crystal & space group & system & functional & remark & result \\
\hline
TiO$_2$(001) (anatase, hydroxylated, terminal OH at 4.7 nm⁻²) & - & surface Ti atom (bonded to 6 O; 1.5 Å below the adsorbate-free surface's top heavy atom) beside intact adsorbed HfI4, adsorbed at an areal density of 0.78/nm² & r2SCAN on r2SCAN+rVV10 geometries & the real surface's full reconstruction is left out; less sure, as electrons probably drifted into a level that the hole pulls down & final-state Bader charge of Ti, including the core-hole charge 2.08 e \\
amorphous ZrO2 on amorphous Al2O3 & - & O atom (bonded to 4 Zr at 2.15 to 2.33 Å; 2.3 Å from the defect's centre; 5.9 Å into the amorphous ZrO2 from the interface) at an O vacancy (charge 0; 5.7 Å into the amorphous ZrO2 from the interface) in a stack & r2SCAN ΔSCF on HSE06 geometries & atoms' shifts narrowly missed their lab check; one small model of the interface; includes a wider rearrangement of the stack & ΔBE (O 1s, same atom, with defect minus without) 0.02 eV \\
Rh(111) surface step HCHO(a) → CH$_2$(a) + O(a) (1.9 MeCp/nm² preadsorbed) & - & slab cell with a surface area of 1.57 nm² & rev-vdW-DF2 & this method missed its lab check on clean surfaces' barriers & activation energy from the adsorbed reactant 1.05 eV; reverse barrier height, E$_b$,rev, from products at infinite separation on the surface 1.32 eV \\
tungsten substituted on a Si site at the CSL interface between C54-type TiSi$_2$(001) and Si-terminated 3C-SiC(111) & - & 1 solute atom/0.59 nm², supercell matching 3:7 surface cells, rotation θ = 10.7°, ε(SiC) = 1.6%, 1%, with a < b < c & r2SCAN & this method missed its lab check; an idealized interface, with no sites tried inside the SiC; includes a transfer of charge that parted faces wouldn't have & solute-induced change in the work of separation per solute atom in the Rice-Wang model, solute on the SiC side after fracture (negative = embrittling) 3.62 eV; change in interfacial work of separation ΔW$_{sep}$ per area, solute on the SiC side after fracture 0.98 J m-2 \\
amorphous phase of In-Ga-Zn-O with 4:1:1 cation stoichiometry & - & In atom (bonded to 5 O at 2.05 to 2.23 Å), quenched structure 7, no defects & r2SCAN with semicore states & such values missed their lab check, which had only other elements; a learned potential made the glass & QCC C_Q for In-115 325 MHz \\
H at an interstitial site in amorphous In-Sn oxide (In:Sn = 5:1 at. ratio) & - & 155-atom model no. 1 & HISS & a learned potential made the glass; the activation energy is too high, to judge by measurements on In-Ga-Zn oxides & effective long-range hopping barrier with the deepest site as energy zero, charge +1 1.67 eV \\
complex of one oxygen vacancy and 2 hydrogen atoms near the a-Al$_2$O$_3$/a-SiO$_2$ interface & - & 5.2 Å into the a-Al$_2$O$_3$ from interface 1 & TASK & one site in one model; includes a wider rearrangement of the stack; the same calculation in HSE06 missed its lab check & Fermi level above the amorphous Al$_2$O$_3$ VBM at which charge states +2 and 0 have equal formation energy 3.59 eV \\
GaN(10$\bar{1}$0) passivated with a single NH$_2$ on every outermost Ga and a single H on every outermost N & - & etch step *Ga + *NH2 + HF(g) + H2O(g) → *Ga-F + H2O(g) + NH3(g) (HF turning NH2 into NH3, with H2O as the proton's relay), A$_{cell}$ = 0.99 nm² & rev-vdW-DF2//r2SCAN+rVV10 & not checked against measurements; a better way to the gas may need less & effective activation energy E$_a$,eff (largest rise from any state to any subsequent state, desorption included) 0.88 eV \\
clean m-HfO$_2$($\bar{1}$11) surface with an adsorbed Nb_5 cluster & - & most stable cluster geometry obtained, surface reaction not included & PBEsol & the same calculation in r2SCAN+rVV10 missed its lab check; rests on an intact structure that is metastable against reacting with the surface & island binding energy per atom with respect to well-separated adatoms (> 0 if bound) 2.60 eV; adatom detachment energy (one atom, final state an isolated adatom) 3.19 eV \\
4H-SiC & P6$_3$mc & $\mathrm{As_{Si}}$-$\mathrm{Cl_{C}}$, C(h) and Si(h) sites, M = 1 μB (q = +1) and 0 μB (q = 0) & r2SCAN & depends on the cell's size; this method missed its lab check & (+/0) defect level above the top of the valence band 2.12 eV; (+/0) defect level below the bottom of the conduction band 0.48 eV \\
ordered Hf$_{0.5}$Zr$_{0.5}$O$_2$ & Pc & $\mathrm{Ta_{Hf}}$-$\mathrm{Y_{Hf}}$, ordered alloy, lowest-energy configuration for each charge state & HSE06 & not checked against measurements & relaxation volume in charge state -1 with the Fermi level at the valence band maximum 5.1 Å^3; Ω$_{rel}$ for q = -1 with E$_F$ at the conduction-band minimum 3.3 Å^3 \\
crystalline GaAlAs$_2$ (P-4m2) with 6.8×10²⁰ cm⁻³ of Mg impurities at 6.25% Ga-site occupancy & - & ordered alloy, periodic dopants in charge state q = 0, undoped lattice parameters from r2SCAN, w/o SOC & r2SCAN & not checked against measurements & change in VBM energy due to doping, with the host atom cores as reference 0.053 eV; spectral weight retained by the valence band edge 97 %; Mg-projected weight of the valence-band edge 0.5 %; shift of the conduction band minimum on doping, referenced to the host atomic cores 0.072 eV; conduction-band-edge spectral weight after doping 84 %; Mg share of the CB edge 0.1 % \\
B_Si at the coincidence-site interface between C54 TiSi$_2$(001) and wz-AlN(000$\bar{1}$) terminated by N & - & 1 solute atom/0.79 nm², supercell matching 4:9 surface cells, rotation θ = 0.1°, ε(AlN) = 2.5%, 1.9%, with a < b < c & r2SCAN & not checked against measurements; an idealized interface, with no sites tried inside the AlN; a lower, rearranged form isn't counted; the conductor would break within itself first; the fracture surfaces are metastable & energy to move a solute from a substitutional site in bulk TiSi$_2$ to the TiSi$_2$ fracture surface (negative if bound) -1.32 eV \\
individual Re atom on the (111) surface of Au & - & - & transition-state theory on r2SCAN+rVV10 & this method missed its lab check on barriers & surface-diffusion hop rate per path, lowest-barrier direction, 25 °C 1.6e+10 s⁻¹; surface-diffusion hop rate per path, lowest-barrier direction, 100 °C 4.2e+10 s⁻¹ \\
AlN(10-10), with one NH2 on each top Al and one H on each top N & - & N atom (in C4H13N2Si; bonded to 2 C and Si; accepting an H bond from N; one of 2 alike) of the adsorbed product of the step N-H* + SiH(NMe2)3 → N-SiH(NMe2)2* + HNMe2, coverage 1.08 per nm² & PBEsol ΔSCF on r2SCAN+rVV10 geometries & its lab check passed, but had no case like this; the product may have lower forms & N 1s core-level binding energy (CLBE, from the surface's pre-adsorption vacuum level, aligned to one measured peak) 402.74 eV; N 1s core-level shift with respect to the substrate line 1.80 eV \\
a single Ir adatom on Ir(111) with a quarter monolayer of C & - & - & r2SCAN+rVV10 & the added element's arrangement is assumed & nearest-neighbor C distance at the lowest-energy site 1.90 angstrom; elevation above the unadsorbed surface's outermost atom at the energetically lowest site 1.02 angstrom; QTAIM (Bader) charge at the minimum-energy site 0.33 e; size of the adatom's Hirshfeld spin moment at its lowest-energy binding site 0.00 μB \\
atomic H adsorbed on Si-terminated TaSi2(10-12) precovered with 3.9 N(CH3)2 per nm² & - & 1.53 nm² cell & rev-vdW-DF2 & the surface itself rearranges & closest H(ads)–Ta(surf) contact 1.94 angstrom \\
GaN (wurtzite), Ca content 25% and Nb content 12.5% of cation sites & - & 0 GPa, one Ga$_{30}$Ca$_{12}$Nb$_6$N$_{48}$ quasirandom supercell, spatially uniform +P to −P switching through P6_3/mmc & r2SCAN+rVV10 & this method missed its lab check; real films switch at far lower fields & E$_c$,int from the path's maximum slope, forward direction 21.2 MV/cm; intrinsic switching field from the maximum slope of the energy path, backward 21.6 MV/cm \\
GeSe$_2$ glass & - & reaction Ge-Se + NH3 → Ge-NH2 + H-Se of one molecule with one Ge-Se bond, one site chosen for a low-lying TS, d(Ge–Se) = 2.4 Å, ∠Ge–Se–Ge = 79°, 4 Se on the attacked Ge, 2 Ge on the leaving Se & r2SCAN+rVV10 & a learned potential made the glass & ZPE(pre-reaction complex) − ZPE(free molecule) − ZPE(empty glass) 0.10 eV; reaction-energy zero-point correction ΔZPE (free gas and pristine glass as reference) -0.03 eV \\
α-Al$_2$O$_3$ & R$\bar{3}$c & $\mathrm{C_{Al}}$-$\mathrm{V_{O}}$, spin state with total moment 0 μB for defect charge +1 and 1 μB for defect charge 0, metastable form of the defect at charge 0 & DD-r2SCAN & one charge is never the lowest (negative U); such values missed their lab check & vertical luminescence energy for conduction-band electron capture, initial defect charge +1 2.72 eV; vertical optical transition energy for electron ionization at q = 0 6.19 eV; vertical emission energy for radiative capture of a hole by the defect in charge state 0 3.96 eV; vertical photoionization energy for hole emission from charge state +1 7.43 eV \\
the aqueous reaction H14N6Si4 (SMILES N[Si]1(N)N[SiH2]N[SiH2]N[SiH2]N1) + H2O → Si(OH)(NH2)2(NHSiH2NHSiH2NHSiH2NH2) & - & undissociated molecules at 1 mol/L in pure water, no explicit solvent & DLPNO-CCSD(T)/CBS//B3LYP-D4 plus ωB97M-V/SMD solvation & checked against only a few measurements & reaction free energy at 25 °C -14.0 kJ mol⁻¹ \\
gaseous YCl3(NCMe) & - & name: (acetonitrile)trichloroyttrium & CCSD(T)//ωB97X-D3(BJ) & not checked against measurements & VIE 10.75 eV; adiabatic IP 9.76 eV; vertical electron affinity EA_v 0.35 eV; adiabatic electron affinity (rearranged anion) 1.43 eV; vertical photodetachment energy of the anion in its rearranged form 3.32 eV \\
amorphous phase of In-Ga-Zn-O with 2:1:3 cation stoichiometry & - & Zn atom (bonded to 4 O; 3.48 Å from the defect) at an O vacancy (charge +2; the missing O was bonded to 2 In and 2 Zn; nearest metals In at 2.4 Å, In at 2.4 Å, Zn at 2.6 Å, Zn at 3.4 Å and Zn at 3.5 Å) & r2SCAN & not checked against measurements; a learned potential made the glass; without the cell's charged background, about 0.2 eV higher per unit of positive charge; with the core hole its sign may differ & initial-state contribution to the Zn 1s binding energy shift from the average over Zn atoms in the defect-free film 0.16 eV; initial-state Zn 1s core-level shift (CLS) from the same atom's binding energy in the pristine structure 0.23 eV \\
germanium on the hafnium site near the interface of a-HfO$_2$ on a-SiO$_2$ & - & 0.1 Å into the amorphous HfO2 from interface 2, at a site bonded to 7 O, Fermi level at the VBM of amorphous HfO2, against Ge and hcp Hf & HISS & one site in one model; includes a wider rearrangement of the stack; a hybrid's energy for a metal is a doubtful reference; not checked against measurements & defect formation energy E$_f$ for q = +2 4.04 eV \\
interstitial La in amorphous MgAl$_2$O$_4$ & - & E$_F$ halfway between the valence and conduction band edges & HSE06 on r2SCAN geometries & not checked against measurements; a learned potential made the glass & equilibrium charge state 3 e \\
ordered ZnSe$_{0.25}$S$_{0.75}$ & P$\bar{4}$3m & $\mathrm{K_{i}}$, alloy with ordered site occupancies & HSE06 & a lower state may be missing; the carriers may be the host's own; a further charge may be stable; this method missed its lab check & stable dopant charge state q (the only one) 1 e \\
amorphous In-Zn oxide (In:Zn = 1:2) & - & Zn atom (bonded to 5 O; 3.51 Å from the defect) at an O vacancy holding one H (charge -1; as H on metal; the missing O was bonded to 2 In and 2 Zn; nearest metals Zn at 1.9 Å, In at 1.9 Å, Zn at 2.4 Å, In at 2.6 Å and Zn at 3.0 Å) & r2SCAN & such values missed their lab check; a learned potential made the glass; it may ionize in a larger cell; metals trap two of the electrons, and in HSE06 such forms are almost never as stable as charge +1 & ⁶⁷Zn NQCC (C_Q) -15.6 MHz; quadrupolar asymmetry parameter η$_Q$ 0.64 \\
Re & P6$_3$/mmc & F bound to a monovacancy & r2SCAN & not checked against measurements & log10 of the vacancy concentration per host atom required to trap 50% of the F at 100 °C -47.9; log10 of the vacancy concentration per host atom required to trap 50% of the F at 400 °C -26.8; log10 of the vacancy concentration per host atom required to trap 50% of the F at 800 °C -17.0 \\
the reaction CH2CCH* → CH2* + CHC* on Hf/N-terminated HfN(100) & - & - & harmonic transition-state theory on rev-vdW-DF2 & this method missed its lab check on barriers & base-10 logarithm of the forward reaction rate constant in s⁻¹ at 200 °C -1.1; base-10 logarithm of the forward reaction rate constant in s⁻¹ at 300 °C 1.3; base-10 logarithm of the forward reaction rate constant in s⁻¹ at 400 °C 2.9; 300 °C reverse rate constant per site at unit coverages, log10(k/s⁻¹) 8.9 \\
(0001)-oriented wurtzite Al$_{0.67}$Sc$_{0.33}$N between shorted (110)-oriented molybdenum electrodes & - & 8 cation planes thick, ordered alloy with zigzag chains of the rarer cation, bcc Mo strained to fit the film, abrupt single-domain model, with 1 N removed and 1 O added for each outermost cation at its top interface, polarized toward the top interface & r2SCAN+rVV10 & not checked against measurements; includes any change in the interface's reconstruction & change in total energy upon N replacement at the stoichiometric interface, relative to N$_2$ and O$_2$ at 0 K, uncorrected -2.76 eV per N replaced \\
As$_2$Se$_3$ glass & - & reaction As-As + HCl → As-Cl + H-As of one molecule with one As-As bond, representative 2.48 Å As–As bond, attacked As with 2 Se + 1 As neighbours, leaving As with 2 Se + 1 As at 97° and 102° to the bond & r2SCAN+rVV10 & this method missed its lab check on reaction energies; a learned potential made the glass; the attacked bond doesn't fully break & ΔE$_{rxn}$ (vs. free molecule + empty glass, negative = favourable) 0.36 eV \\
[ZnBr$_2$(H$_2$O)$_2$] in water & - & tetrahedral, S = 0 & ωB97M-V/SMD//B3LYP-D4 with no outer waters & - & Zn–Br Wiberg BO 0.30; Zn–OH2 Wiberg bond index 0.11 \\